First-principles data

ZrRhIr2 (P4/mmm, no. 123) / r²SCAN / free-carrier plasma energy without interband screening 6.24 eV / smallest principal Drude plasma energy ħω_p 5.79 eV / lowest plasmon frequency 13.18 eV / plasmonic quality factor −ε1/ε2 at 633 nm 0.06 / opaque-surface solar absorptance α_sol 38 % / daylight transmittance of a 10 nm film 22 %
BaAgAu2Sn (I-4m2) / r²SCAN / free-carrier plasma energy without interband screening 4.53 eV / smallest principal Drude plasma energy ħω_p 3.35 eV / plasmonic quality factor −ε1/ε2 at 633 nm 0.56 / opaque-surface solar absorptance α_sol 38 % / daylight transmittance of a 10 nm film 34 % / width of the hyperbolic frequency range 0.00 eV
MgCu3 (Pm-3m, no. 221) / r²SCAN / free-carrier plasma energy without interband screening 8.85 eV / lowest plasmon frequency 9.86 eV / plasmonic quality factor −ε1/ε2 at 633 nm 3.6 / opaque-surface solar absorptance α_sol 19 % / daylight transmittance of a 10 nm film 52 % / interband ε2 averaged over 800–2500 nm 5.0
ScCo2BC (Cmcm, no. 63) / r²SCAN / free-carrier plasma energy without interband screening 3.38 eV / smallest principal Drude plasma energy ħω_p 3.05 eV / lowest plasmon frequency 10.15 eV / opaque-surface solar absorptance α_sol 44 % / daylight transmittance of a 10 nm film 22 % / width of the hyperbolic frequency range 0.00 eV
ZrRhAu (I4mm, no. 107) / r²SCAN / free-carrier plasma energy without interband screening 3.32 eV / smallest principal Drude plasma energy ħω_p 2.73 eV / lowest plasmon frequency 11.52 eV / opaque-surface solar absorptance α_sol 51 % / daylight transmittance of a 10 nm film 28 % / width of the hyperbolic frequency range 0.00 eV
TaNb2In (Cmmm) / r²SCAN / free-carrier plasma energy without interband screening 5.48 eV / smallest principal Drude plasma energy ħω_p 4.21 eV / lowest plasmon frequency 19.08 eV / opaque-surface solar absorptance α_sol 39 % / daylight transmittance of a 10 nm film 20 % / width of the hyperbolic frequency range 0.00 eV
RhPd2Ag (R-3m, no. 166) / r²SCAN / free-carrier plasma energy without interband screening 6.28 eV / smallest principal Drude plasma energy ħω_p 5.59 eV / lowest plasmon frequency 22.64 eV / plasmonic quality factor −ε1/ε2 at 633 nm 0.67 / opaque-surface solar absorptance α_sol 27 % / daylight transmittance of a 10 nm film 22 %
Pd2As (Cmc21) / r²SCAN / free-carrier plasma energy without interband screening 2.94 eV / smallest principal Drude plasma energy ħω_p 2.89 eV / lowest plasmon frequency 17.73 eV / plasmonic quality factor −ε1/ε2 at 633 nm 0.23 / opaque-surface solar absorptance α_sol 39 % / daylight transmittance of a 10 nm film 24 %
AmOCl (P4/nmm, no. 129) / r²SCAN / free-carrier plasma energy without interband screening 0.51 eV / smallest principal Drude plasma energy ħω_p 0.16 eV / opaque-surface solar absorptance α_sol 87 % / daylight transmittance of a 10 nm film 96 % / interband ε2 averaged over 800–2500 nm 2.1
Hf3Rh4Cu (Pmmm, no. 47) / r²SCAN / free-carrier plasma energy without interband screening 4.24 eV / smallest principal Drude plasma energy ħω_p 3.41 eV / lowest plasmon frequency 12.53 eV / opaque-surface solar absorptance α_sol 47 % / daylight transmittance of a 10 nm film 21 % / width of the hyperbolic frequency range 0.00 eV
Ca8NiAu2 (C2/m, no. 12) / r²SCAN / free-carrier plasma energy without interband screening 2.77 eV / smallest principal Drude plasma energy ħω_p 2.36 eV / lowest plasmon frequency 4.10 eV / width Δ(ħω) of the transparency band above the plasmon 0.00 eV / plasmonic quality factor −ε1/ε2 at 633 nm 1.1 / opaque-surface solar absorptance α_sol 32 %
Ti3Al (Pmmn, no. 59) / r²SCAN / free-carrier plasma energy without interband screening 2.30 eV / smallest principal Drude plasma energy ħω_p 1.86 eV / lowest plasmon frequency 16.66 eV / opaque-surface solar absorptance α_sol 43 % / daylight transmittance of a 10 nm film 20 % / width of the hyperbolic frequency range 0.00 eV
Y2GeSb (Cmcm, no. 63) / r2SCAN+rVV10 / free-carrier plasma energy without interband screening 2.60 eV / smallest principal Drude plasma energy ħω_p 1.79 eV / lowest plasmon frequency 15.20 eV / opaque-surface solar absorptance α_sol 55 % / daylight transmittance of a 10 nm film 31 % / width of the hyperbolic frequency range 0.00 eV
SmAuAs2 (Pnma, no. 62) / r²SCAN / free-carrier plasma energy without interband screening 2.36 eV / smallest principal Drude plasma energy ħω_p 1.07 eV / lowest plasmon frequency 14.80 eV / opaque-surface solar absorptance α_sol 50 % / daylight transmittance of a 10 nm film 20 % / width of the hyperbolic frequency range 0.02 eV
Mo3Ir (Pm-3n) / r²SCAN / free-carrier plasma energy without interband screening 4.51 eV / lowest plasmon frequency 10.84 eV / plasmonic quality factor −ε1/ε2 at 633 nm 0.35 / opaque-surface solar absorptance α_sol 28 % / daylight transmittance of a 10 nm film 11 % / interband ε2 averaged over 800–2500 nm 90
ZrTi3C2S2 (P3m1, no. 156) / r²SCAN / free-carrier plasma energy without interband screening 2.70 eV / smallest principal Drude plasma energy ħω_p 2.16 eV / lowest plasmon frequency 9.35 eV / opaque-surface solar absorptance α_sol 48 % / daylight transmittance of a 10 nm film 37 % / width of the hyperbolic frequency range 0.00 eV
LaPdGeSi (Cmcm) / r²SCAN / free-carrier plasma energy without interband screening 4.39 eV / smallest principal Drude plasma energy ħω_p 3.33 eV / lowest plasmon frequency 15.21 eV / plasmonic quality factor −ε1/ε2 at 633 nm 0.03 / opaque-surface solar absorptance α_sol 45 % / daylight transmittance of a 10 nm film 29 %
MgNiIn3 (P21/m) / r²SCAN / free-carrier plasma energy without interband screening 5.04 eV / smallest principal Drude plasma energy ħω_p 4.27 eV / lowest plasmon frequency 12.15 eV / plasmonic quality factor −ε1/ε2 at 633 nm 0.52 / opaque-surface solar absorptance α_sol 30 % / daylight transmittance of a 10 nm film 17 %
Ba3Mg2Sn9 (Immm) / r²SCAN / free-carrier plasma energy without interband screening 3.30 eV / smallest principal Drude plasma energy ħω_p 2.38 eV / lowest plasmon frequency 11.32 eV / opaque-surface solar absorptance α_sol 40 % / daylight transmittance of a 10 nm film 19 % / width of the hyperbolic frequency range 0.21 eV
Mg4PtAg3 (P4/mmm) / r²SCAN / free-carrier plasma energy without interband screening 7.62 eV / smallest principal Drude plasma energy ħω_p 7.46 eV / lowest plasmon frequency 7.80 eV / plasmonic quality factor −ε1/ε2 at 633 nm 1.5 / opaque-surface solar absorptance α_sol 18 % / daylight transmittance of a 10 nm film 33 %
C15b LaMgNi4 / r²SCAN / free-carrier plasma energy without interband screening 3.12 eV / lowest plasmon frequency 11.16 eV / plasmonic quality factor −ε1/ε2 at 633 nm 0.45 / opaque-surface solar absorptance α_sol 40 % / daylight transmittance of a 10 nm film 28 % / interband ε2 averaged over 800–2500 nm 46
MgTaCoIr (F-43m) / r²SCAN / free-carrier plasma energy without interband screening 2.99 eV / lowest plasmon frequency 16.27 eV / opaque-surface solar absorptance α_sol 50 % / daylight transmittance of a 10 nm film 21 % / interband ε2 averaged over 800–2500 nm 23
TiPd5In2 (I4/mmm, no. 139) / r²SCAN / free-carrier plasma energy without interband screening 3.44 eV / smallest principal Drude plasma energy ħω_p 2.97 eV / lowest plasmon frequency 10.51 eV / opaque-surface solar absorptance α_sol 38 % / daylight transmittance of a 10 nm film 10 % / width of the hyperbolic frequency range 0.00 eV
BaGaAl3 (I4mm, no. 107) / r²SCAN / free-carrier plasma energy without interband screening 3.70 eV / smallest principal Drude plasma energy ħω_p 2.28 eV / lowest plasmon frequency 12.14 eV / opaque-surface solar absorptance α_sol 41 % / daylight transmittance of a 10 nm film 13 % / width of the hyperbolic frequency range 0.07 eV
VCr3Al2 (P4mm, no. 99) / r²SCAN / free-carrier plasma energy without interband screening 3.08 eV / smallest principal Drude plasma energy ħω_p 1.42 eV / lowest plasmon frequency 17.89 eV / opaque-surface solar absorptance α_sol 49 % / daylight transmittance of a 10 nm film 19 % / width of the hyperbolic frequency range 0.16 eV
Hf4Ir3Cu (I4/mmm, no. 139) / r²SCAN / free-carrier plasma energy without interband screening 4.05 eV / smallest principal Drude plasma energy ħω_p 3.90 eV / lowest plasmon frequency 15.90 eV / plasmonic quality factor −ε1/ε2 at 633 nm 0.20 / opaque-surface solar absorptance α_sol 43 % / daylight transmittance of a 10 nm film 32 %
Sc3AuAl3Ge2 (P-62m) / r²SCAN / free-carrier plasma energy without interband screening 3.19 eV / smallest principal Drude plasma energy ħω_p 2.05 eV / lowest plasmon frequency 15.53 eV / opaque-surface solar absorptance α_sol 46 % / daylight transmittance of a 10 nm film 21 % / width of the hyperbolic frequency range 0.00 eV
ScHf2B6 (P6/mmm) / r²SCAN / free-carrier plasma energy without interband screening 5.42 eV / smallest principal Drude plasma energy ħω_p 5.22 eV / lowest plasmon frequency 21.33 eV / opaque-surface solar absorptance α_sol 50 % / daylight transmittance of a 10 nm film 29 % / width of the hyperbolic frequency range 0.00 eV
YZrGe (P4/nmm, no. 129) / r²SCAN / free-carrier plasma energy without interband screening 2.91 eV / smallest principal Drude plasma energy ħω_p 1.83 eV / lowest plasmon frequency 15.37 eV / opaque-surface solar absorptance α_sol 51 % / daylight transmittance of a 10 nm film 24 % / width of the hyperbolic frequency range 0.00 eV
CeCo2As2 (I4/mmm, no. 139) / r²SCAN / free-carrier plasma energy without interband screening 2.96 eV / lowest plasmon frequency 17.23 eV / opaque-surface solar absorptance α_sol 47 % / daylight transmittance of a 10 nm film 28 % / width of the hyperbolic frequency range 0.00 eV / interband ε2 averaged over 800–2500 nm 34
La2FeZnC (P4/mmm, no. 123) / r²SCAN / free-carrier plasma energy without interband screening 2.62 eV / smallest principal Drude plasma energy ħω_p 1.97 eV / lowest plasmon frequency 12.96 eV / plasmonic quality factor −ε1/ε2 at 633 nm 0.10 / opaque-surface solar absorptance α_sol 43 % / daylight transmittance of a 10 nm film 27 %
HfCu6Al (Pmm2, no. 25) / r²SCAN / free-carrier plasma energy without interband screening 4.19 eV / smallest principal Drude plasma energy ħω_p 3.60 eV / lowest plasmon frequency 14.06 eV / plasmonic quality factor −ε1/ε2 at 633 nm 0.28 / opaque-surface solar absorptance α_sol 38 % / daylight transmittance of a 10 nm film 25 %